PBEsol predicts that a substitutional Zn impurity at the Ge site (Zn_{Ge}) in FeScGe (space group #139) (1/10 substitution) has a mean density of states in a window of roughly ±0.4 eV centred on EF of 0.680 states/eV per atom, a spin polarization near the Fermi level of -25.56 %, a net spin magnetic moment per cell of 3.579 μB and a largest local magnetic moment (spin contribution) of 0.573 μB.
rev-vdW-DF2 predicts that Ga2InTeSe2 (space group #8) has a formation energy from the elements of -0.4 eV/atom.
optB88-vdW predicts that the (010) surface plane of ZnCdSeTe (space group #9) (d_slab = 17.2 Å) has an EA of 4.3 eV.
HSE06 gives a (10-10) film of Sc3Pt2Ga3 (about 12 Å thick (on the ordered crystal's own axes), with Ir for the outermost Pt) a theoretical Eg of 0.0 eV.
SOGGA11 gives a substitutional Zn impurity at the Al site (Zn_{Al}) (13-fold site) in beta-Al9Mn3Si (1/18 substitution) (remark: doubtful) a substitution energy E_sub of 0.2 eV.
HSE06 predicts that a neutral Se vacancy (V_{Se}) in a sheet of PtSe2Br2 (supercell of 20 atoms) has a theoretical largest spacing between adjacent energy levels near the Fermi level of 0.638 eV and a theoretical energy separation between the highest filled and lowest empty states of 0.488 eV.
r2SCAN+rVV10 gives a substitutional Co impurity at the Ca site (Co_{Ca}) in brownmillerite-type Al2Ca2O5 (1/8 substitution) a net spin magnetic moment per cell of 3 μB and a largest local magnetic moment (spin contribution) of 2.632 μB.
optB88-vdW gives a substitutional Ga impurity at the Sb site (Ga_{Sb}) in Ni2ScSb (space group #225) (1/8 substitution) a substitution energy E_sub of -0.5 eV.
PBEsol gives the (010) surface plane of double perovskite PtNiLa2O6 (d_slab = 8.5 Å) (remark: doubtful) a work function φ of 5.0 eV.
OFR2 gives a neutral interstitial Cu atom (Cu_{i}) in Ta2Hf3S5Se5 (space group #156) (supercell of 45 atoms) a mean density of states in a window of roughly ±0.4 eV centred on EF of 0.367 states/eV per atom.
HSE06+D3(BJ) gives VZrHfTeSe5 (space group #1) a magnetization M of 0.1 Bohr magnetons per atom.
PBEsol gives the (110) surface plane of Fe5V4Nb (space group #123) (d_slab = 5.9 Å) a ⟨dNN⟩ of 2.373 Å, a vertical distance between the film's topmost and bottommost nuclei of 4.110 Å and a shortest interatomic distance d_min of 2.289 Å.
PET-OMat-S (machine-learned potential) predicts that SnZr2 (space group #140) has a shear modulus (VRH average) of 67.73 GPa, a VRH-averaged elastic modulus E of 167.8 GPa, a c11 of 189.6 GPa, a c12 of 60.69 GPa, a c13 of 65.59 GPa and a c33 of 202.8 GPa.
MS-B86bl gives the (010) surface plane of Al3CuCoRh (space group #38) (d_slab = 10.4 Å) a theoretical Eg of 0.0 eV.
PBE0-1/3 predicts that MnCaCsCl6 (space group #5) (remark: doubtful) has a theoretical largest spacing between adjacent energy levels near the Fermi level of 3.508 eV.
PBEsol gives Cd4Ac4AsP3O4 (space group #107) a formation energy from the elements of -1.8 eV/atom.
PBEsol gives a substitutional Cd impurity at the Sb site (Cd_{Sb}) in BiSc4Sb2 (space group #122) (1/8 substitution) a mean density of states in a window of roughly ±0.4 eV centred on EF of 0.958 states/eV per atom.
TM gives PbRh8Ge5Si2 (space group #6) (far configuration) a mean density of states in a window of roughly ±0.4 eV centred on EF of 0.461 states/eV per atom.
PBEsol+DMFT gives PtPdCo3Fe2 (space group #8) a largest paramagnetic-state d-shell local moment at long times of 2.228 μB and a maximum short-time (τ = 0) d-shell moment of 2.606 μB.
HSE06 gives a neutral Sr vacancy (V_{Sr}) in BiSrAs (space group #63) (supercell of 30 atoms) (remark: doubtful) a mean density of states in a window of roughly ±0.4 eV centred on EF of 0.324 states/eV per atom.
r²SCAN predicts that a substitutional Sr impurity at the Y site (Sr_{Y}) in Y2CaO4 (space group #63) (1/8 substitution) has a substitution energy E_sub of 4.8 eV.
TASK predicts that rhombohedral GaLaO3 (remark: doubtful) has a directionally averaged hole effective mass (harmonic mean) of 1.323 m_0.
LDA predicts that a neutral interstitial H atom (H_{i}) in Y2GeCl2 (space group #166) (35-atom supercell, referenced to the pure elements) (remark: doubtful: it includes the strain energy of another functional's geometry) has an E_form of -0.1 eV.
r2SCAN+D4 predicts that a substitutional C impurity at the P site (C_{P}) (site 4 of 7) in Al3In4P7 (space group #160) (1/21 substitution) has a theoretical largest spacing between adjacent energy levels near the Fermi level of 1.229 eV and a theoretical energy separation between the highest filled and lowest empty states of 0.000 eV.